Formula; System; Theory; Remark; Free-surface segregation energy from an interstitial site in bulk TiSi2 (negative if bound) (solute on the Ru fracture surface) [eV]
interstitial F at the coincidence interface of C54 TiSi2(001) with Ru(0001); one solute atom per 0.79 nm², matched at 1:3 surface cells, rotated by 29.9°, Ru strained by 2% and 1.4%, with a the shortest axis and c the longest; r2SCAN; "not checked against measurements; an idealized interface, with no sites tried inside the Ru; the conductor would break within itself first"; -3.05